Computed values

Task: estimate the HSE06 hybrid DFT result for S_C-O_C in 4H-SiC (4H polytype, charge +1, spin 1/2, on the hexagonal site of C and the hexagonal site of C, about C1 symmetry, nucleus: O with 3 Si at 1.77 to 1.87 Å, part of the defect, 1.81 Å from the atom with the most spin) (remark: probably depends on the cell's size; sensitive to the k-mesh).
Answer: integrated p spin density inside the atomic PAW sphere 0.003 electrons

Task: estimate the HSE06 hybrid DFT result for Hᵢ-Ga_Hf in ZrHfO₄ in Pc, no. 7 (polar orthorhombic phase, Hf and Zr in alternate (001) planes, charge -1, spin 1/2, about C1 symmetry, nucleus: O with 1 H at 1.02 Å, 2 Zr at 2.17 to 2.29 Å and 1 Hf at 2.19 Å, 2.91 Å from the atom with the most spin) (remark: this charge is never the stable one).
Answer: integrated p spin density inside the atomic PAW sphere 0.066 electrons